{"formula": "Mg2Cd3S3Se2", "sg": "Imm2", "case": "(100) surface, 6.2 Å film", "xc": "HISS", "remark": "doubtful: it includes the strain energy of another functional's geometry", "surface energy [J m⁻²]": 0.51}
{"formula": "Y2PdIn8", "sg": "#123", "case": "Ga-for-In substitution (site 1 of 3), 1 in every 24 substituted", "xc": "HSE06 hybrid DFT", "N(E) within ~0.4 eV of E_F [states/eV per atom]": 0.304}
{"formula": "K2B2ZrO6", "sg": "#166", "case": "Cs-for-K substitution, 1 in every 8 substituted", "xc": "r2SCAN+D3(BJ)-ATM", "substitutional energy [eV]": 0.62}
{"formula": "Ge2STe", "sg": "#26", "case": "freestanding sheet, 2L", "xc": "DFT-LDA", "calculated direct band gap [eV]": 0.836}